Computed values

Formula, Space group, Case, Functional, Result, experimental value
Li₂EuGeS₄, "I4̄2m, tetragonal", at the r²SCAN equilibrium geometry, DFT-HSE06, computed Eg^dir 2.19 eV, -
Y₃Ga₅O₁₂, "Ia3̄d, cubic", -, r2SCAN0, compression modulus 188 GPa, "bulk modulus = 175 GPa (garnet, single crystal, from measured elastic constants, Brillouin scattering)"
cubic RbBH₄, "F4̄3m, cubic", -, rVV10, a-axis lattice constant 6.860 Å, -
alpha-WB, -, -, "r2SCAN+rVV10, corrected for spin-orbit coupling", formation energy -0.37 eV per atom, "formation enthalpy = -71.1 kJ/mol, or -0.368 eV/atom (tetragonal, 298 K)"